Calculated properties

ordered Cs0.5Na0.5InBr2 [P2/m] by LDA (VWN) => directionally averaged hole effective mass (harmonic mean) 0.942 m₀
Rb2K2AuICl2 [P2/m] by r²SCAN => directionally averaged hole effective mass (harmonic mean) 1.742 m₀, highest Γ-point phonon frequency of the simulation cell 137.9 1/cm, mixing energy relative to Rb4AuICl2 and K4AuICl2 in the P2/m structure 10.65 meV atom⁻¹
NaRbK2OI2 [I4mm] by r²SCAN (remark: doubtful) => directionally averaged hole effective mass (harmonic mean) 1.760 m₀
Cs2GaScO4 [P2/m] by vdW-DF3-opt1 => directionally averaged hole effective mass (harmonic mean) 0.874 m₀
ZnIn2ZrN4 [I-4] by r2SCAN+D3(BJ) (remark: doubtful) => directionally averaged hole effective mass (harmonic mean) 1.784 m₀
NaLiZnTe2 [P3m1] by LDA => directionally averaged hole effective mass (harmonic mean) 0.339 m₀
ordered Al1.5Ga0.5S1.5Se1.5 [R3] by PBEsol (remark: doubtful) => directionally averaged hole effective mass (harmonic mean) 1.076 m₀
Cu2InBTe2Se2 [P1] by HSEsol => directionally averaged hole effective mass (harmonic mean) 0.260 m₀, highest Γ-point phonon frequency of the simulation cell 559.4 1/cm
ordered Ba0.5Sr0.25Ca0.25O2 [Immm] by HLE17 (remark: doubtful) => directionally averaged hole effective mass (harmonic mean) 3.199 m₀
YHf2NbO8 [I-4] by r²SCAN => directionally averaged hole effective mass (harmonic mean) 1.919 m₀
Sr2PtO4 [Imma] by MVS => directionally averaged hole effective mass (harmonic mean) 1.795 m₀
Na2HgSiS3Te [Cm] by r2SCAN+D3(BJ)-ATM => directionally averaged hole effective mass (harmonic mean) 0.995 m₀
HgHI [P1] by optB88-vdW => directionally averaged hole effective mass (harmonic mean) 0.837 m₀
ScInGaN3 [P3m1] by LDA => directionally averaged hole effective mass (harmonic mean) 0.641 m₀
ordered BiSbSTe1.5Se0.5 [Cm] by optB86b-vdW (remark: doubtful) => directionally averaged hole effective mass (harmonic mean) 0.270 m₀
Na2PdS2 [Cmc21] by PBEsol => directionally averaged hole effective mass (harmonic mean) 1.690 m₀, G_VRH 16.43 GPa, Young's modulus (Voigt–Reuss–Hill average) 43.58 GPa, Voigt-Reuss-Hill Poisson ratio ν_VRH 0.326, speed of sound (longitudinal, polycrystalline) 4.180 km s⁻¹
ordered LiGaSe0.5S0.5Te [P1] by rev-vdW-DF2 => directionally averaged hole effective mass (harmonic mean) 0.396 m₀
Sc2S2Te [Immm] by LDA => directionally averaged hole effective mass (harmonic mean) 0.261 m₀
ordered CsLiSe0.5Te0.5 [P4mm] by MS-PBEl (remark: doubtful) => directionally averaged hole effective mass (harmonic mean) 0.966 m₀
AgBS2 [I-42d] by PBEsol => directionally averaged hole effective mass (harmonic mean) 0.702 m₀, G_VRH 24.68 GPa, Young's modulus (Voigt–Reuss–Hill average) 68.68 GPa, second-order elastic constant C11 154.2 GPa, second-order elastic constant C12 92.16 GPa, second-order elastic constant C13 88.19 GPa
CaMg2P2O8 [R-3] by MGGAC (remark: doubtful) => directionally averaged hole effective mass (harmonic mean) 3.515 m₀
half-Heusler TiPdGe by LDA => directionally averaged hole effective mass (harmonic mean) 0.819 m₀, G_VRH 58.38 GPa, Young's modulus (Voigt–Reuss–Hill average) 156.4 GPa, second-order elastic constant C11 209.5 GPa, second-order elastic constant C12 138.6 GPa
ordered Cd0.25Mg0.75O [P-4m2] by PBEsol (remark: doubtful) => directionally averaged hole effective mass (harmonic mean) 1.202 m₀
MgGe2O5 [Cmcm] by PBEsol (remark: doubtful) => directionally averaged hole effective mass (harmonic mean) 2.143 m₀
BaTa2S6 [P-31m] by v2-sregTM (remark: doubtful) => directionally averaged hole effective mass (harmonic mean) 0.682 m₀
MgTl2SiSe4 [I-42m] by SCAN+rVV10 => directionally averaged hole effective mass (harmonic mean) 0.583 m₀
HgSb2S2Cl2 [C2/m] by rSCAN => directionally averaged hole effective mass (harmonic mean) 0.485 m₀
ordered Zr0.5Ti0.5SnC2 [P3m1] by optB86b-vdW => directionally averaged hole effective mass (harmonic mean) 0.506 m₀
CaNaSCl [R3m] by optPBE-vdW (remark: doubtful) => directionally averaged hole effective mass (harmonic mean) 1.362 m₀
Li2AgAl3Te6 [P31m] by LAK => directionally averaged hole effective mass (harmonic mean) 0.397 m₀
ordered Sr0.5Ca0.5IBr [P-1] by r²SCAN => directionally averaged hole effective mass (harmonic mean) 1.286 m₀
Sr2AgCuO4 [C2/m] by PBEsol (remark: doubtful) => directionally averaged hole effective mass (harmonic mean) 0.785 m₀